third transition state in the aqueous oxidation of the Ga-P bond of Ga(OH)2(H2O)-PH2 (a cluster model of GaP) by Cl2, 3 further explicit waters, etchant at 1 mol/L, multistep oxidation; at this point: Ga-Cl forms and P-Cl breaks by ωB97M-V/SMD//B3LYP-D4 (remark: the vibrations don't confirm a saddle) → Wiberg bond index (WBI) for the Ga-P bond to the departing group 0.62, IAO-derived charge of the gallium center 1.17 e, IAO partial charge of the leaving phosphorus atom 0.51 e, WBI(Ga–Cl, forming) 0.19
bare Ir(111) slab, C atom (bonded to 3 H and C) of intact adsorbed (1,3-cyclohexadiene)(methylcyclopentadienyl)iridium, coverage = 0.98/nm2 by r2SCAN ΔSCF on r2SCAN+rVV10 geometries (remark: not checked against measurements; partly dissociated, with a bond stretched by over 18%) → core-level C 1s binding-energy shift (relative to C bonded to 3 H and C in gaseous Ir(MeCp)(chd), after adding the adsorbate-free surface's work function) -0.41 eV, initial-state part of the C 1s shift (relative to C bonded to 3 H and C in gaseous Ir(MeCp)(chd), after adding the adsorbate-free surface's work function) 1.82 eV, final-state (screening) part of the C 1s shift (relative to C bonded to 3 H and C in gaseous Ir(MeCp)(chd), after adding the adsorbate-free surface's work function) -2.23 eV
amorphous mixed oxide of indium, gallium and zinc in the atomic proportions 1:4:1, O atom (bonded to 2 Ga and 1 Zn at 1.82 to 1.90 Å), melt-quench model no. 2, without defects by DFT-r2SCAN (remark: such values missed their lab check; a learned potential made the glass) → C_Q(¹⁷O) 5.07 MHz, asymmetry parameter of the nuclear quadrupole interaction 0.71
reaction Rh(C2H4)2(acac)* → Rh(C2H4)2* + acac* on Rh(211) precovered with 11.2 B per nm², 1.78 nm² cell, acac: acetylacetonate by optB88-vdW//rev-vdW-DF2 (remark: the same calculation in rev-vdW-DF2 missed its lab check on clean surfaces' barriers; DFT didn't follow the whole path) → activation energy from the adsorbed reactant 0.64 eV, transition-state energy relative to the gas-phase reactant -2.17 eV